formula, space group, case, theory, remark, result
AgC4N3, Ima2, "atomically thin sheet, 2L", r2SCAN+D3(BJ), -, electron affinity 2.63 eV
Mo4Cr, I4/m, -, r2SCAN, -, volume 14.8 Å³ per atom
SrTi2Nb2O6, Cmmm, "Cl_O (3-fold site), 1 in every 18 substituted", r2SCAN, doubtful: it includes the strain energy of another functional's geometry, substitution energy 3.18 eV
La6CO5, C2/m, "neutral H interstitial, 36-atom cell", r2SCAN, -, density of states within about 0.4 eV of the Fermi level 0.345 states/eV per atom
PtPd3In4, R3, "neutral Pd_i, supercell size: 32 atoms, reference: pure elements", PBEsol, -, formation energy 2.23 eV
(11-20)-oriented V4GeSiN2 surface, P-6m2, 7.3 Å thin film, vdW-DF3-opt2, -, density of states within about 0.2 eV of the Fermi level 0.864 states/eV per atom
Au13Cu3, Amm2, "Hg_Au (site 4 of 7), 1 in every 26 substituted", r2SCAN, -, density of states within about 0.4 eV of the Fermi level 0.264 states/eV per atom
(001)-oriented YNi4As2 surface, P4_2/mnm, 7.5 Å thin film, LDA, doubtful: it includes the strain energy of another functional's geometry, surface energy 1.90 J/m²